BEEF-vdW on rev-vdW-DF2 geometries run on clean palladium (111) surface, ordered monolayer of the amine C4H11N (R-NH2 → RNH2*, R = butyl), molecular coverage 4.36 nm⁻², 2 per periodic cell (remark: this kind of calculation missed its lab check; r2SCAN+rVV10's magnetism here may be an artefact; such changes were mostly too negative) finished: work function difference (coated minus uncoated) = -2.83 eV
rev-vdW-DF2 run on uncoated rutile-phase GeO₂(110), ordered monolayer of the amine C8H19N (R-NH2 → RNH2*, R = octyl), molecular coverage 3.74 nm⁻², 2 per periodic cell (remark: this kind of calculation missed its lab check; sensitive to the slab's thickness; such changes were mostly too negative) finished: WF shift vs. uncoated substrate (flat-band vacuum-level step) = -3.23 eV